r²SCAN+U gives RaLaNiRuO<sub>6</sub> in I-4 a mean Ra Bader volume of 22.0 Å^3, a mean La Bader volume of 18.4 Å^3, a mean Ni Bader volume of 8.7 Å^3, a mean Ru Bader volume of 9.7 Å^3 and a mean O Bader volume of 11.7 Å^3.
r²SCAN+rVV10 gives Pb5S2I6 in C2/m a mean Pb Bader volume of 26.8 Å^3, a mean S Bader volume of 26.8 Å^3 and a mean I Bader volume of 46.2 Å^3.
DFT (r2SCAN) gives V<sub>2</sub>Co<sub>2</sub>Pd in P4/mbm a mean V Bader volume of 9.5 Å^3, a mean Co Bader volume of 12.8 Å^3 and a mean Pd Bader volume of 16.7 Å^3.
DFT (r2SCAN) predicts that Zr<sub>2</sub>CuZn<sub>2</sub> in C2/m has a mean Zr Bader volume of 16.7 Å^3, a mean Cu Bader volume of 16.8 Å^3 and a mean Zn Bader volume of 18.3 Å^3.
DFT (r2SCAN) predicts that Rh3IrZn4 in P4/mmm has a mean Rh Bader volume of 16.1 Å^3, a mean Ir Bader volume of 17.8 Å^3 and a mean Zn Bader volume of 10.2 Å^3.
DFT (r2SCAN) gives ScVSi in Pnma a mean Sc Bader volume of 11.4 Å^3, a mean V Bader volume of 14.4 Å^3 and a mean Si Bader volume of 25.1 Å^3.
DFT (r2SCAN) predicts that LaAg<sub>2</sub>Zn<sub>9</sub> in R-3m has a mean La Bader volume of 21.4 Å^3, a mean Ag Bader volume of 19.9 Å^3 and a mean Zn Bader volume of 15.1 Å^3.
DFT (r2SCAN) gives Sr<sub>5</sub>Pd<sub>6</sub>P<sub>6</sub> in Pmma a mean Sr Bader volume of 17.9 Å^3, a mean Pd Bader volume of 21.5 Å^3 and a mean P Bader volume of 21.9 Å^3.
DFT (r2SCAN) gives HfPt<sub>5</sub>P in P4/mmm a mean Hf Bader volume of 11.3 Å^3, a mean Pt Bader volume of 17.6 Å^3 and a mean P Bader volume of 11.3 Å^3.
r²SCAN+rVV10 predicts that C<sub>10</sub>H<sub>8</sub>Br<sub>2</sub>Cl<sub>2</sub>CuN<sub>2</sub> in P2<sub>1</sub>/c has a mean N Bader volume of 11.5 Å^3, a mean H Bader volume of 6.4 Å^3, a mean Cu Bader volume of 12.1 Å^3, a mean C Bader volume of 10.5 Å^3, a mean Br Bader volume of 35.0 Å^3 and a mean Cl Bader volume of 33.6 Å^3.
DFT (r2SCAN) gives Ti<sub>3</sub>Rh in Pm-3n a mean Ti Bader volume of 12.4 Å^3 and a mean Rh Bader volume of 25.8 Å^3.
DFT (r2SCAN) predicts that LaNiGa in Pnma has a mean La Bader volume of 22.0 Å^3, a mean Ni Bader volume of 17.4 Å^3 and a mean Ga Bader volume of 19.3 Å^3.
DFT (r2SCAN) gives TiNbWIr in F-43m a mean Ti Bader volume of 9.2 Å^3, a mean Nb Bader volume of 13.0 Å^3, a mean W Bader volume of 19.0 Å^3 and a mean Ir Bader volume of 21.9 Å^3.
DFT (r2SCAN) predicts that CaV<sub>4</sub>S<sub>8</sub> in Cm has a mean Ca Bader volume of 13.9 Å^3, a mean V Bader volume of 9.1 Å^3 and a mean S Bader volume of 27.0 Å^3.
DFT (r2SCAN) predicts that Gd<sub>6</sub>OsO<sub>12</sub> in R-3 has a mean Gd Bader volume of 14.6 Å^3, a mean Os Bader volume of 10.5 Å^3 and a mean O Bader volume of 14.1 Å^3.
r²SCAN+rVV10 gives C12H2F8N2 in P21/c a mean C Bader volume of 8.5 Å^3, a mean H Bader volume of 5.1 Å^3, a mean N Bader volume of 12.6 Å^3 and a mean F Bader volume of 14.7 Å^3.
DFT (r2SCAN) predicts that Sc<sub>5</sub>IrAu<sub>2</sub> in Pbam has a mean Sc Bader volume of 11.9 Å^3, a mean Ir Bader volume of 36.0 Å^3 and a mean Au Bader volume of 33.1 Å^3.
DFT (r2SCAN) gives FeRh<sub>6</sub>Al in C2/m a mean Fe Bader volume of 10.0 Å^3, a mean Rh Bader volume of 15.5 Å^3 and a mean Al Bader volume of 5.5 Å^3.
DFT (r2SCAN) gives Hf<sub>2</sub>ZnAl<sub>3</sub> in R-3m a mean Hf Bader volume of 17.3 Å^3, a mean Zn Bader volume of 19.8 Å^3 and a mean Al Bader volume of 15.4 Å^3.
DFT (r2SCAN) predicts that CaLu<sub>2</sub>S<sub>4</sub> in Pnma has a mean Ca Bader volume of 13.4 Å^3, a mean Lu Bader volume of 13.8 Å^3 and a mean S Bader volume of 29.2 Å^3.
r²SCAN+rVV10 gives C<sub>4</sub>H<sub>6</sub>Cl<sub>4</sub>N<sub>2</sub>Te in P-1 a mean C Bader volume of 9.7 Å^3, a mean H Bader volume of 6.1 Å^3, a mean N Bader volume of 20.9 Å^3, a mean Te Bader volume of 18.0 Å^3 and a mean Cl Bader volume of 31.9 Å^3.
DFT (r2SCAN) predicts that Ca2Si5N8 in P21 has a mean Ca Bader volume of 13.4 Å^3, a mean Si Bader volume of 3.2 Å^3 and a mean N Bader volume of 16.7 Å^3.
r²SCAN+rVV10 gives Fr<sub>2</sub>NaTlCl<sub>6</sub> in Fm-3m a mean Fr Bader volume of 41.5 Å^3, a mean Na Bader volume of 8.8 Å^3, a mean Tl Bader volume of 17.1 Å^3 and a mean Cl Bader volume of 32.0 Å^3.
DFT (r2SCAN) gives dicobalt carbide in Pnnm a mean Co Bader volume of 9.5 Å^3 and a mean C Bader volume of 7.9 Å^3.